Compound & Symmetry & Case & Method & Remark & Result \\
\hline
cubic BN (F-43m) doped with Be on 1.56% of the B sites (1.3×10²¹ cm⁻³) & - & periodic array of neutral dopants, at the undoped r2SCAN lattice, no spin-orbit coupling & HSE06 on r2SCAN geometries & not checked against measurements & distance of the Fermi level below the top of the valence band when as many holes are added to the undoped host's rigid bands 0.209 eV; rigid-band density of states at the Fermi level of the undoped host at the same hole concentration 9.6e+21 per eV per cm³ \\
ordered Hf$_{0.5}$Zr$_{0.5}$O$_2$ & Pc & hafnium-site gallium complexed with oxygen-site nitrogen (GaHf–NO), polar orthorhombic phase, Hf and Zr in alternate (001) planes, charge -1, spin 1/2, on the O site with 2 Hf and 1 Zr at a mean 2.11 Å, about C1 symmetry, nucleus: Ga with 1 N at 1.95 Å and 5 O at 2.00 to 2.15 Å, part of the defect, 1.95 Å from the atom with the most spin & HSE06 & this charge is never the stable one & e²qQ/h for ⁶⁹Ga -27.2 MHz; nuclear quadrupole coupling asymmetry η 0.46; integrated spin magnetization in the atom's Voronoi volume -0.006 electrons; net s-electron spin within the atom's projector augmented-wave sphere -0.009 electrons; l = 1 component of the spin population in the atom's PAW sphere -0.007 electrons; N$_d$↑ − N$_d$↓ in the atom's PAW sphere 0.005 electrons \\
InP & - & indium-site magnesium complexed with a phosphorus antisite on the indium site (MgIn–PIn), charge -1, C1 symmetry, local vibrational mode: the 6th highest of 14 found about its light atoms, mostly of atoms other than the defect's P and Mg, in a phonon gap & r²SCAN & further local modes may be missing & squared amplitude of the normalised mass-weighted eigenvector on a nearby P atom (highest value among 3 such atoms) 0.21; modal kinetic energy fraction (one P at 2.26 Å from the defect P) 0.12; modal kinetic energy fraction (one P at 2.28 Å from the defect P) 0.10; modal kinetic energy fraction (one P at 2.23 Å from the defect P) 0.08; mode kinetic energy fraction on the 2nd-largest contributor of 3 nearby P atoms 0.08; fractional contribution of a nearby phosphorus atom to the kinetic energy of the mode (3rd highest of 3 such contributions) 0.07 \\
excess sulfur atom in a-WN & - & in one cell, at the highest saddle of the easiest endless path, with nearby atoms N 2.31, W 2.33, W 2.36, N 2.39, W 2.42, N 2.57, N 2.59, W 2.64, W 2.84 Å away & r²SCAN & a learned potential made the glass & net Bader charge of the sulfur atom -0.74 e; est. partial vol. of S 15.7 Å3; Δr$_{max}$ over all host atoms (found for N) 0.87 Å \\
monoclinic HfO$_2$ & - & hafnium-site aluminum complexed with a copper interstitial defect (Al$_\text{Hf}$–Cu$_\text{i}$), charge +1, spin 1/2, about C1 symmetry, nucleus: Cu with 5 O at 1.90 to 2.30 Å, 1 Al at 2.49 Å and 1 Hf at 2.69 Å, part of the defect and with the most spin & PBEsol on HSE06 geometries & - & integrated spin magnetization in the atom's Voronoi volume 0.530 electrons \\
amorphous indium gallium oxide with an atomic In:Ga ratio of 1:1 & - & In atom (bonded to 6 O; 3.64 Å from the defect) at an O vacancy holding two H (charge +2; as one H on metal and a hydroxyl; the missing O was bonded to 3 In and 1 Ga; nearest metals In at 2.0 Å, In at 2.2 Å, Ga at 2.4 Å, In at 2.8 Å and In at 3.8 Å) & r²SCAN & not checked against measurements; a learned potential made the glass; without the cell's charged background, about 0.2 eV higher per unit of positive charge; with the core hole its sign may differ & In 1s binding energy shift without final-state effects, relative to the In average in the defect-free film 0.57 eV; In 1s BE shift (initial state only, same atom, defective minus pristine) 0.36 eV \\
cyclo[C(CH$_2$)CHCHCHCH] ring on Si-terminated ZrSi$_2$(021) with lattice constants c < a < b & - & - & rev-vdW-DF2 & this method missed its lab check & adsorption energy E$_{ads}$ (negative = bound) -2.32 eV; E$_f$ (vs. CH$_4$(g), H$_2$(g)) 5.52 eV \\
amorphous ZrO$_2$ film on amorphous Al$_2$O$_3$ & - & O atom (bonded to 1 Al at 1.75 Å and 2 Zr at 2.09 to 2.13 Å; 2.3 Å from the defect's centre; 0.4 Å into the amorphous Al2O3 from the interface) at an O vacancy (charge 0; 2.0 Å into the amorphous Al2O3 from the interface) in a stack & r2SCAN ΔSCF on HSE06 geometries & atoms' shifts narrowly missed their lab check; one small model of the interface & O 1s BE shift vs. the same atom without the defect 0.19 eV \\
adsorbed CF$_3$CCHC(CF$_2$)O → adsorbed CF$_2$CCHC(CF$_2$)O + adsorbed F on θ-CuAl$_2$(101) with Al/Cu termination & - & - & RPBE//rev-vdW-DF2 & - & activation energy from the adsorbed reactant 0.29 eV \\
gaseous SiF3(Me-amd) & - & name: (N,N'-dimethylacetamidinato)trifluorosilane & G0W0@ωB97X-D3(BJ)//ωB97X-D3(BJ) & not checked against measurements & BE of occupied level 27 (levels counted from the highest, degeneracies grouped) 36.9 eV \\
glassy InGaZnO$_4$ & - & reaction Zn-O + HBr → Zn-Br + H-O of one molecule with one Zn-O bond, at one 1.98 Å bond picked as typical, with the attacked Zn bonded to 4 O, and the leaving O to 3 Zn and 1 In at angles of 86°, 109° and 114° to the bond, before the molecule comes & r2SCAN+rVV10 & a learned potential made the glass & Bader atomic charge Q of the attacked zinc centre 1.28 e; Bader charge q(O) of the leaving atom -1.26 e \\
amorphous In-Ga-Zn-O (In:Ga:Zn = 1:2:1) & - & hydroxyl's O at an O vacancy holding two H (charge +2) & r2SCAN ΔSCF & a learned potential made the glass; some sites include a lasting rearrangement of the glass & 1σ scatter in ΔE$_B$(O 1s) over 8 sites 0.42 eV \\
amorphous In-Ga-Zn-O (In:Ga:Zn = 2:1:3) & - & O atom (bonded to 1 In, 1 Ga and 1 Zn; 3.24 Å from the defect) at an O vacancy (charge 0; the missing O was bonded to 1 Ga and 3 Zn; nearest metals Ga at 1.6 Å, Zn at 1.7 Å, Zn at 1.9 Å, Zn at 2.4 Å and Zn at 3.4 Å) & HSE06 on r2SCAN geometries & such values missed their lab check; a learned potential made the glass & NQCC C_Q for ¹⁷O 5.97 MHz \\
cubic Mo$_3$Al & Pm$\bar{3}$n & molybdenum-site lanthanum (LaMo), rich limits set by the pure elements or spontaneous vacancies, ignoring other compounds & r²SCAN & not checked against measurements & dissolution energy of La from bulk La (Mo-rich) 4.06 eV; dissolution energy of La from bulk La (Al-rich) 3.72 eV \\
bixbyite In$_2$O$_3$ & - & oxygen-site nitrogen (NO), net spin 1 μB at charge 0 and 0 μB at charge -1 & HISS & the host also self-traps holes; such values missed their lab check & emission linewidth at 0 K for hole capture by the -1 charge state 0.47 eV \\
BPSG with an atomic ratio B:P:Si = 3:2:14 (modeled as Si$_{28}$B$_6$P$_4$O$_{75}$) & - & reaction P=O + H2 → P(H)-OH of one molecule with one P=O bond, at one 1.45 Å bond picked as typical, with the attacked P bonded to O at 1.45, O at 1.56, O at 1.56 and O at 1.58 Å, and the double bond's O to 1 P & rev-vdW-DF2 on r2SCAN+rVV10 geometries & not checked against measurements; the glass is a bond-switching model & insertion energy of the intact molecule from the gas phase to a site beside the bond in the empty glass 0.35 eV \\
3C-SiC & - & silicon-site cobalt (CoSi), 3C polytype, charge -1, spin 2, about D2d symmetry, nucleus: Co with 4 C at 1.99 Å, part of the defect and with the most spin & HSE06 & not checked against measurements & ⁵⁹Co nuclear quadrupole coupling constant 185 MHz; nuclear quadrupole coupling asymmetry η 0.00 \\
AlSb (F-43m) with Mg on 1.56% of the Al sites (2.7×10²⁰ cm⁻³) & - & periodic array of neutral dopants, at the undoped r2SCAN+rVV10 lattice, no spin-orbit coupling & r²SCAN & not checked against measurements & distance of E$_F$ below the VB edge (undoped host, equal number of holes, jellium countercharge) 0.110 eV \\
bare (110) surface of RuAl & - & ordered monolayer of the amine C12H27N (R-NH2 → RNH2*, R = dodecyl) & optB88-vdW on rev-vdW-DF2 geometries & not checked against measurements; r2SCAN+rVV10's magnetism here may be an artefact; a small difference, which magnifies errors & ΔE$_{rxn}$ per additional molecule for a coverage change from 3.19 to 3.99 nm⁻² (exothermic if negative) -2.2 eV; ΔE$_{rxn}$ per additional molecule for a coverage change from 3.99 to 5.32 nm⁻² (exothermic if negative) -1.9 eV \\
near-interface V_Si in a SiO$_2$/Si$_{0.75}$Ge$_{0.25}$(110) stack (Si$_{0.75}$Ge$_{0.25}$ strained to Si) & - & 6.5 Å into the Si0.75Ge0.25 from interface 2, at a site bonded to 2 Ge + 2 Si & HSE06 & one site in one model; one charge is only metastable; this method missed its lab check & ε$_{vert}$(+2→+1) − E$_{VBM}$(Si$_{0.75}$Ge$_{0.25}$) -0.14 eV; Franck-Condon shift in the final state of the +2 → +1 charge transition 0.23 eV; ε$_{vert}$(+1→+2) − E$_{VBM}$(Si$_{0.75}$Ge$_{0.25}$) -0.54 eV; Franck-Condon shift in the final state of the +1 → +2 charge transition 0.17 eV; mass-weighted displacement ΔQ between charge states +2 and +1 6.0 amu^½ Å \\
Cl-covered Si$_{0.5}$Ge$_{0.5}$(100)(2×1) (two Cl per dimer, one on each atom) & - & one impact of a neutral 25 eV Xe atom, incident along the normal, aimed at a point 0.1 Å from the highest Si atom, on a line that passes 0.64 Å from Cl 1.9 Å above the top and 0.10 Å from Si at the top, slab at 0 K & PBEsol on r2SCAN geometries & not checked against measurements; one trajectory, not a mean & total-energy difference, final state (relaxed slab, departed species at rest) minus initial state (undisturbed slab, free projectile) 4.93 eV \\
clean (110) surface of GaAs & - & C atom (bonded to H, 2 C and Mg; one of 7 alike) of intact adsorbed MgCp2, coverage 0.74 per nm² & PBEsol ΔSCF on r2SCAN+rVV10 geometries & not checked against measurements; partly dissociated, with a bond stretched by over 18% & ΔE$_B$(C 1s) relative to C bound to H, 2 C and Mg in the free Mg(C5H5)2 molecule -1.06 eV \\
Si(CH$_2$CH$_3$)$_3$(CH$_3$) + Zn(C$_2$H$_5$)$_2$ → Si(CH$_2$CH$_3$)$_4$ + Zn(C$_2$H$_5$)(CH$_3$) ligand-exchange transition state in the gas phase & - & singlet path & ωB97X-D3(BJ) & - & imaginary-mode wavenumber (magnitude) 242 cm^-1; Si–Zn bond length (additional bond between the reactants) 2.48 Å; Mayer bond order of the extra silicon–zinc bond connecting the two reactant fragments 0.27; total Hirshfeld charge of the reactant 1 fragment -0.06 e \\
silicon nitride Si-N scission by HF$_2$⁻ with NH$_4$⁺ (aqueous, cluster model Si(NH$_2$)(OH)$_2$-NHSiH$_3$) & - & 3 further explicit waters, etchant at 1 mol/L, its parts already together, associative path & ωB97M-V/SMD//B3LYP-D4 & this method missed its lab check & ΔE(IM3, adduct) relative to separated reactants -80.5 kJ/mol; E$_{elec}$ rel. to isolated reactants (TS4, Si-N breaking) -70.3 kJ/mol; electronic energy of the post-reactive complex measured from the reactants at infinite separation -139.2 kJ/mol \\
wurtzite GaN & P63mc & Sn on Ga's site next to a vacancy of Ga, charge +1, spin 3/2, about Cs symmetry, nucleus: N with 3 Ga at 1.93 to 1.95 Å, 3.63 Å from the atom with the most spin & DD-PBE0 on HSE06 geometries & the ground state is unsure & isotropic hyperfine parameter A$_{iso}$ of ¹⁴N 10.7 MHz; ¹⁴N anisotropic hyperfine constant b (A∥ = a + 2b) 12.6 MHz; C$_Q$(¹⁴N) 4.06 MHz; integrated spin magnetization in the atom's Voronoi volume 0.830 electrons \\
tetragonal TiAl & P4/mmm & freestanding 2.31 nm (111) film, indices of the four-atom cell, 10 atomic layers, 300 K, current along [11-2] & r²SCAN & not checked against measurements; a lower magnetic state may have been missed; magnetic here, unlike the bulk, perhaps spuriously; functionals differ widely on its moments & ballistic conductance per width G/W at -0.2 eV relative to the Fermi level 13.5 G₀/nm; ballistic conductance per width G/W at -0.1 eV relative to the Fermi level 14.1 G₀/nm; ballistic conductance per width G/W at +0.1 eV relative to the Fermi level 14.5 G₀/nm; ballistic conductance per width G/W at +0.2 eV relative to the Fermi level 14.6 G₀/nm \\
Be atom inserted into amorphous W$_2$C & - & relaxed from the largest voids, mean over sites & RPBE on r2SCAN geometries & the same calculation in r2SCAN missed its lab check; a learned potential made the glass; the glass settled further at some sites; single hops understate the barrier to diffusion & minimum migration energy for one hop 1.42 eV; solution energy at the saddle point of the lowest-barrier hop, relative to bulk Be 1.11 eV \\
orthorhombic RhSi & Pnma & interstitial phosphorus diffusion, at rest P takes a site of Si and pushes that atom out, at the highest saddle for diffusion in three dimensions, P next to 4 Si and 6 Rh, host Si displaced off the lattice sites & r²SCAN & - & P vibrational energy ħω (lowest of three modes, frozen host lattice) 34 meV; P vibrational energy ħω (middle of three modes, frozen host lattice) 42 meV; highest P vibrational frequency ħω in the rigid-lattice approximation 54 meV \\
the reaction Hf(CH3O)(MeCp)2N* + H* → Hf(MeCp)2N* + CH3OH* on Hf/N-terminated HfN(100) & - & - & RPBE//rev-vdW-DF2 & this method puts whole depositions too far uphill; an adsorbate's ring lies on the surface, and has nearly left its metal & reaction energy E$_{rxn}$, non-interacting separate adsorbates 1.99 eV \\
V_O near the a-La$_2$O$_3$/a-HfO$_2$ interface & - & 1.2 Å into the amorphous La2O3 from interface 1, at a site bonded to 1 Hf + 3 La & HSE06 & one site in one model & total spin moment in charge state -2 0.00 μ_B; nearest La–La spacing across the vacancy for q = -2 3.42 Å \\
amorphous In-Ga-Zn-O (In:Ga:Zn = 5:1:6) & - & Zn atom (bonded to 4 O; 2.78 Å from the defect) at an O vacancy with one H 2.5 Å away (charge -1; as H on metal; the missing O was bonded to 2 In and 2 Zn; the metals nearest to the vacant site are In at 1.6 Å, In at 1.9 Å, In at 2.5 Å, Zn at 2.5 Å and Zn at 2.8 Å) & r²SCAN & not checked against measurements; a learned potential made the glass; it may ionize in a larger cell; metals trap two of the electrons, and in HSE06 such forms are almost never as stable as charge +1; includes a lasting rearrangement of the glass; without the cell's charged background, about 0.2 eV higher per unit of positive charge; with the core hole its sign may differ & Zn 1s binding energy shift without final-state effects, relative to the Zn average in the defect-free film 0.37 eV; Zn 1s BE shift (initial state only, same atom, defective minus pristine) 0.38 eV \\
baddeleyite (ZrO$_2$) & - & zirconium-site tin (SnZr), charge -1, spin 1/2, about C1 symmetry, nucleus: O with 3 Zr at 2.13 to 2.23 Å and 1 Sn at 2.34 Å, 2.34 Å from the atom with the most spin & r2SCAN on HSE06 geometries & this charge is never the stable one & ¹⁷O quadrupole coupling constant -1.20 MHz; integrated spin magnetization in the atom's Voronoi volume 0.057 electrons \\